With r²SCAN's bands and phonons, by Fröhlich's formula, we obtain for Sr₂BiScO₆ in P2₁/c a larger of the electron and hole Fröhlich coupling constants of 6.0.